Compound	Symmetry	Theory	Result
VO(HPO4)·4H2O	No. 2	r2SCAN+U+rVV10	magnetisation 0.070 T
BaRh2	No. 227	DFT-r2SCAN	reflectance (450 nm) 40 %; reflectance (550 nm) 56 %; reflectance (633 nm) 59 %; reflectance (650 nm) 57 %
Ti4AlPN2	No. 187	DFT-r2SCAN	mean interband ε2 from 800 to 2500 nm 38
Mo3Zn3C	No. 227	DFT-r2SCAN	bulk modulus 224 GPa
AgGaTeS	No. 24	r2SCAN+rVV10	electron density of states mass 0.14 m_e; effective density of conduction states at 300 K 1.3e+18 per cm³; distance to the next conduction band 1.46 eV; hole mass 0.72 m_e; hole density of states mass 0.87 m_e; effective density of valence states at 300 K 2e+19 per cm³
MgAgIn	No. 189	DFT-r2SCAN	resistivity times mean free path along worst axis 15.7 ×10⁻¹⁶ Ω m²
PdGaO2	No. 194	DFT-HSE06	computed band gap 0.00 eV
FeRuSb4	No. 10	DFT-r2SCAN	shear modulus 76.3 GPa; Young's modulus 179 GPa; Poisson ratio 0.18; density 8.44 g/cm³; hydrostatic bulk modulus 89.6 GPa; universal anisotropy index 0.61
Rb3FeF6	No. 225	r2SCAN + spin-orbit coupling	magnetic anisotropy constant -0.034 MJ/m³; magnetic anisotropy energy -0.040 meV per magnetic atom
EuCu2Ga3	No. 191	DFT-r2SCAN	nearest neighbours (Cu–Ga) 2.55 Å; nearest neighbours (Eu–Cu) 3.10 Å
C15H9BrN6O8	No. 2	r2SCAN+rVV10	mean Bader basin volume (C) 9.7 Å³; mean Bader basin volume (H) 4.9 Å³; mean Bader basin volume (O) 15.8 Å³; mean Bader basin volume (N) 8.1 Å³; mean Bader basin volume (Br) 40.8 Å³
HfZrIr2As2	No. 6	DFT-r2SCAN	mean Bader charge (Hf) 1.80 e; mean Bader charge (Zr) 1.74 e; mean Bader charge (Ir) -1.34 e; mean Bader charge (As) -0.43 e
CoTiI6	No. 12	r2SCAN+U+rVV10	electrons per atom (filled shells, Co 3d) 7.4; band centre from the valence band top (filled shells, Co 3d) -4.08 eV; electrons per atom (filled shells, Ti 3d) 2.6; band centre from the valence band top (filled shells, Ti 3d) -2.54 eV; electrons per atom (filled shells, I 5p) 5.3; band centre from the valence band top (filled shells, I 5p) -1.99 eV
TaGa3	No. 44	DFT-r2SCAN	absorption of a small sphere in water (400 to 700 nm) 9.2 μm²/μm³; absorption of a small sphere in water (700 to 1350 nm) 5.6 μm²/μm³
ZrRhPtZn	No. 119	DFT-r2SCAN	colour CIELAB (L*) 77; colour CIELAB (a*) 0.00; colour CIELAB (b*) 1; colour CIELAB (C*) 1
Zr2Ir5Al	No. 55	DFT-r2SCAN	colour CIELAB (L*) 77; colour CIELAB (a*) -1; colour CIELAB (b*) -2; colour CIELAB (C*) 2
Mg2PdGa8	No. 123	DFT-r2SCAN	volume 17.6 Å³/atom
Na2CaNiF6	No. 14	r2SCAN+U	effective density of valence states at 300 K 2.5e+21 per cm³; distance to the next valence band of its spin 0.00 eV; distance to the valence top of the other spin 0.14 eV
C15H15N3OS	No. 2	r2SCAN+rVV10	formation energy -0.07 eV/atom
LiAgThTe3	Cmcm	r2SCAN+rVV10	formation energy -0.99 eV/atom
MgRh3Zn2	P4/mmm	DFT-r2SCAN	colour CIELAB (L*) 74; colour CIELAB (a*) 1; colour CIELAB (b*) -4; colour CIELAB (C*) 4
ZrVB3	Cmcm	DFT-r2SCAN	mean Bader charge (Zr) 1.67 e; mean Bader charge (V) 1.10 e; mean Bader charge (B) -0.92 e
C5H6N2OSe	No. 14	r2SCAN+rVV10	electron mass (along b) 3.0 m_e; electron mass (at 14° from a) 3.0 m_e; electron mass (at 14° from the normal to the ab plane) 6.0 m_e
LiBiMo2O8	No. 82	r2SCAN shifted to the HSE06 gap	onset of direct absorption at 1 per μm 4.08 eV; computed onset above band gap 0.54 eV; onset of direct absorption at 10 per μm 4.08 eV; direct absorption at 589 nm 0.00 per μm; efficiency of an ideal solar cell 0.5 μm thick by direct absorption 0.0 %